First-principles data

PBEsol predicts that Sn2SbAuTe5 (space group P3m1) (remark: doubtful: it includes the strain energy of another functional's geometry) has a formation energy per atom of -0.1 eV atom⁻¹.